| crystal | case | method | remark | NQCC C_Q for ¹⁷O [MHz] |
|---|---|---|---|---|
| amorphous indium gallium oxide with an atomic In:Ga ratio of 1:2 | O atom (bonded to 1 In and 2 Ga at 1.85 to 2.22 Å), melt-quench model no. 8, without defects | HSE06 on r2SCAN geometries | such values missed their lab check; a learned potential made the glass | 5.92 |
| amorphous In-Ga-Zn oxide (In:Ga:Zn = 1:4:1) | O atom (bonded to 3 Ga; 3.19 Å from the defect) at an O vacancy (charge 0; the missing O was bonded to 1 In, 2 Ga and 1 Zn; nearest metals Ga at 1.5 Å, Zn at 1.8 Å, In at 2.3 Å, Ga at 2.8 Å and Zn at 3.1 Å) | LAK on r2SCAN geometries | such values missed their lab check; a learned potential made the glass | 4.54 |